harmonic phonons in HSE06 (as a correction to r²SCAN's) run on Cu3VTe3Se (space group R3m) finished: HSE06 rms displacement of Te along one axis at 298 K = 0.1117 Å, centroid of the Te partial vibrational density of states (VDOS) in HSE06 = 119 cm⁻¹
hybrid DFT (HSE06) run on RbInO2 (space group R-3m), temperature: 300 finished: κL along the highest-κL direction (BTE, HSE06, 300 K) = 8.59 W/(m·K), orientation-averaged phonon thermal conductivity at room temperature excluding phonon-isotope scattering (BTE with the HSE06 hybrid functional) = 7.56 W/(m·K), HSE06-BTE ratio of four-phonon to total scattering for heat-conducting modes at room temperature = 11.5 %, MFP below which phonons contribute 50% of κ_lat at room temperature (HSE06, BTE) = 17.1 nm, aa component of the lattice thermal conductivity tensor at room temperature (phonon Boltzmann equation, DFT-HSE06) = 8.59 W/(m·K), lattice thermal conductivity κb at room temperature from HSE06 BTE calculations = 8.59 W/(m·K)